Computed values

Task: estimate the r2SCAN meta-GGA result for the O_C defect (site 2 of 3) in rhombohedral Ti₄W₄C₅ in R3m (1 in 10).
Answer: lattice constant a 6.000 Å, unit-cell parameter c 14.83 Å, doped-site bond distance d_avg, averaged over the 6 nearest neighbours 2.169 Å and volume change per atom -0.399 %

Q: What does r2SCAN meta-GGA give for Nb substituting for Ta in Ta6GaSb in Pm-3 (1 in 24)?
A: The lattice constant a is 5.223 Å, the doped-site bond distance d_avg, averaged over the 14 nearest neighbours is 3.040 Å and the volume change per atom is 0.002 %.

Task: estimate the r2SCAN meta-GGA result for the Co_Ag defect (site 1 of 2) in tetragonal Ag₂HgGeTe₄ in I4̄ (1 in 8).
Answer: lattice constant a 6.409 Å, unit-cell parameter c 12.47 Å and volume change per atom -1.055 %

Q: What does r2SCAN meta-GGA give for cubic Mg₂Sc₆C in Fm3̄m?
A: The lattice constant a is 9.240 Å.

Task: estimate the r2SCAN meta-GGA result for monoclinic AgBiW₂O₈ (silver bismuth tungstate) in C2/m.
Answer: lattice constant a 10.18 Å, unit cell dimension b 11.06 Å and unit-cell parameter c 7.270 Å

Task: estimate the HSE06 hybrid DFT result for monoclinic NaAlSe₂ in C2/c.
Answer: lattice constant a 8.737 Å, unit cell dimension b 9.290 Å, unit-cell parameter c 6.227 Å, density 3.401 g/cm³, ⟨dNN⟩ 2.534 Å and β (conventional cell) 126.5 deg

Q: What does HSE06 hybrid DFT give for monoclinic CuAsO₄ in C2/c?
A: The lattice constant a is 7.634 Å, the unit cell dimension b is 6.043 Å, the unit-cell parameter c is 7.287 Å and the β (conventional cell) is 96.95 deg.

Task: estimate the r2SCAN meta-GGA result for the In_Zn defect (site 2 of 3) in rhombohedral ScZn₃AlO₆ in R3m (1 in 12).
Answer: lattice constant a 3.227 Å, unit-cell parameter c 41.62 Å, doped-site bond distance d_avg, averaged over the 4 nearest neighbours 2.099 Å and volume change per atom 1.883 %